Computed values

We ran r²SCAN+rVV10 on a surface Rh atom (bonded to 9 Rh, and to 2 Si of the adsorbate; 0.2 Å above the adsorbate-free surface's top heavy atom) beside reacted Si2Cl6 (split into 2 × Cl2Si (on Rh) and 2 × Cl (on Rh)) on clean Rh(111) (coverage 1.01 per nm²) (remark: other products may be lower) and found that its d_min(Rh–Rh) is 2.70 Å, its Rh-Rh bond length (max) is 2.83 Å and its surface–adsorbate Rh–Si bond length is 2.28 Å.